First-principles data

| crystal | space group | system | functional | remark | substitution energy [eV] |
|---|---|---|---|---|---|
| monoclinic AgCu₇ | P2/m, monoclinic | Li_Cu defect (site 5 of 5), site fraction 1/28 | hybrid DFT (HSE06) | doubtful: it includes the strain energy of another functional's geometry | -0.29 |
| orthorhombic ordered LaP₀.₇₅Sb₀.₂₅ | Pmmm, orthorhombic | Ge_P defect (site 2 of 2), site fraction 1/12 | DFT (PBEsol) | - | 1.92 |